DFT (PBEsol) predicts that CdI2-type PdTe2 ((0001) in-plane biaxial strain of +1.2%) has an εzz (z normal to the (0001) plane) of -1.428 %.